Computed values

Compound	Symmetry	Method	Remark	net spin moment [μB per atom]
PrNi2Sn2	I4/mmm	r²SCAN	4f moments left out	0.00
SrSn2O5	Pbam	r²SCAN	-	0.00
NaBiO2	C2/c	r²SCAN	-	0.00
La5Zr3N8	R-3m	r²SCAN	-	0.00